Computed values

Q: What does HSEsol give for VCo3Ga2 in P4/mmm?
A: The lowest Γ-point phonon frequency excluding acoustic modes (imaginary reported as negative) is 110.0 cm^-1.

Task: estimate the PBEsol result for MnWV4 in F-43m.
Answer: lowest Γ-point phonon frequency excluding acoustic modes (imaginary reported as negative) 163.9 cm^-1

Task: estimate the HSE06+D3(BJ) result for Zr3SSe5 in P3m1 (+2% biaxial strain in the (0001) plane).
Answer: lowest Γ-point phonon frequency excluding acoustic modes (imaginary reported as negative) 27.42 cm^-1

Q: What does r²SCAN+D3(BJ) give for baddeleyite TiO2?
A: The lowest Γ-point phonon frequency excluding acoustic modes (imaginary reported as negative) is 132.3 cm^-1, the average electronic part of the relative permittivity is 6.934 and the directionally averaged long-wavelength refractive index is 2.633.
When TiO2 (phase not stated) is measured, the refractive index is 2.45 (at 4300 nm). When TiO2 (rutile, P42/mnm) is measured, the electronic permittivity is 7.33 (low temperature).

Task: estimate the PET-OMAD-S+D3(BJ) (machine-learned potential) result for BeZn4SeTe4 in R3m.
Answer: lowest Γ-point phonon frequency excluding acoustic modes (imaginary reported as negative) 30.27 cm^-1, lattice thermal conductivity at 300 K, averaged over x, y and z 11.52 W m⁻¹ K⁻¹, κL perpendicular to c at 300 K 12.76 W m⁻¹ K⁻¹, κL along the c axis at 300 K 9.045 W m⁻¹ K⁻¹ and lattice thermal conductivity (κxx + κyy + κzz)/3 at 300 K with one isotope per element 12.04 W m⁻¹ K⁻¹

Task: estimate the PET-MAD-S 1.6 (machine-learned potential) result for BeCdSSe in Pmc2_1.
Answer: lowest Γ-point phonon frequency excluding acoustic modes (imaginary reported as negative) 52.41 cm^-1

Q: What does PBEsol give for ZnSnSe3 in R-3?
A: The lowest Γ-point phonon frequency excluding acoustic modes (imaginary reported as negative) is 48.22 cm^-1.

Task: estimate the PET-OMAD-S (machine-learned potential) result for SrMoIr in P4/nmm.
Answer: lowest Γ-point phonon frequency excluding acoustic modes (imaginary reported as negative) 87.45 cm^-1

Q: What does PET-OMat-S (machine-learned potential) give for YCo4Ga in F-43m (-3% uniaxial strain along [001], other dimensions held)?
A: The lowest Γ-point phonon frequency excluding acoustic modes (imaginary reported as negative) is 113.1 cm^-1.

Task: estimate the rVV10 result for Ga2Al2Te3Se3 in Cm.
Answer: lowest Γ-point phonon frequency excluding acoustic modes (imaginary reported as negative) 34.44 cm^-1

Q: What does PET-OMAD-S (machine-learned potential) give for LiLaPtSn in F-43m?
A: The lowest Γ-point phonon frequency excluding acoustic modes (imaginary reported as negative) is 72.29 cm^-1.

Q: What does HSE06 give for TiRuNi2 in P4/mmm?
A: The lowest Γ-point phonon frequency excluding acoustic modes (imaginary reported as negative) is 186.2 cm^-1.

Task: estimate the HISS result for Zr3Te2Se in R32.
Answer: lowest Γ-point phonon frequency excluding acoustic modes (imaginary reported as negative) 120.1 cm^-1

Q: What does LDA give for MgTlO6I in P312 (at 4 GPa)?
A: The lowest Γ-point phonon frequency excluding acoustic modes (imaginary reported as negative) is 88.52 cm^-1.

Q: What does r2SCAN give for Cs3TaO2S2 in Imm2 (at 2 GPa)?
A: The lowest Γ-point phonon frequency excluding acoustic modes (imaginary reported as negative) is -72.29 cm^-1, the average electronic part of the relative permittivity is 3.164 and the directionally averaged long-wavelength refractive index is 1.779.

Q: What does PBEsol give for Ga2Se2Te in I4_1md (-4.5% biaxial strain in the (110) plane, other dimensions held)?
A: The lowest Γ-point phonon frequency excluding acoustic modes (imaginary reported as negative) is 41.03 cm^-1.

Task: estimate the PBEsol result for Ca5Te3SSe in Cm.
Answer: lowest Γ-point phonon frequency excluding acoustic modes (imaginary reported as negative) 63.72 cm^-1

Q: What does PBEsol give for Ba4CoCuAg2N2 in I4/mmm?
A: The lowest Γ-point phonon frequency excluding acoustic modes (imaginary reported as negative) is -29.70 cm^-1.

Q: What does HSE06+D3 give for ZrS3 in P2_1/m?
A: The lowest Γ-point phonon frequency excluding acoustic modes (imaginary reported as negative) is 77.77 cm^-1.

Q: What does PBEsol give for BeHgCdTe3 in Imm2 (on the lattice of BeHgZnTe3)?
A: The lowest Γ-point phonon frequency excluding acoustic modes (imaginary reported as negative) is 13.27 cm^-1.

Task: estimate the r2SCAN result for SnPb3C2Ge2 in Pmm2 (+1.6% biaxial strain in the (001) plane).
Answer: lowest Γ-point phonon frequency excluding acoustic modes (imaginary reported as negative) 32.18 cm^-1

Task: estimate the LDA result for AgSeF6 in Fm-3m.
Answer: lowest Γ-point phonon frequency excluding acoustic modes (imaginary reported as negative) -36.37 cm^-1

Task: estimate the PET-OMat-S (machine-learned potential) result for NiCuZnAl in P4mm.
Answer: lowest Γ-point phonon frequency excluding acoustic modes (imaginary reported as negative) 149.1 cm^-1

Q: What does PBEsol give for Rb2Ga2SiGe in P-6m2 (+2% biaxial strain in the (0001) plane)?
A: The lowest Γ-point phonon frequency excluding acoustic modes (imaginary reported as negative) is 42.37 cm^-1.